Formula & Symmetry & Case & Theory & Remark & Result \\
\hline
Li$_{3}$Cu$_{2}$O$_{4}$ & No. 12 & - & BEEF-vdW & - & formation energy -1.34 eV per atom \\
Ru2CoNi2Al3 & R3m & - & r2SCAN meta-GGA & - & magnetic moment 0.36 Bohr magnetons per atom \\
KCdFCl$_{2}$ & No. 11 & - & r2SCAN meta-GGA & doubtful & orientationally averaged effective hole mass (harmonic average) 1.336 m0 \\
Sn2Ge3 & C2/m & neutral Ge vacancy (site 1 of 3), 30-atom cell & HSE06 hybrid DFT & - & D(E) averaged from about 0.4 eV below to about 0.4 eV above E$_{F}$ 0.203 states/eV per atom \\
CdSnO$_{2}$ & No. 11 & (001) surface, t$_{film}$ = 15.3 Å & r2SCAN+D3(BJ)-ATM & doubtful: it includes the strain energy of another functional's geometry & surface energy γ 0.78 J/m² \\
Cu2GeS2Te & Imm2 & - & PET-OMat-S (machine-learned potential) & - & min. optical phonon freq. at Γ (imag. as negative) 65.27 cm-1 \\
MgCdSSe & No. 31 & (100) surface, t$_{film}$ = 6.2 Å & HSE06 hybrid DFT & - & surface energy γ 0.43 J/m² \\
BaCo$_{6}$As$_{4}$ & No. 139 & Sb$_\text{As}$ center (4-fold site), substitution level 1/16 & r2SCAN+SOC & - & D(E) averaged from about 0.4 eV below to about 0.4 eV above E$_{F}$ 0.634 states/eV per atom \\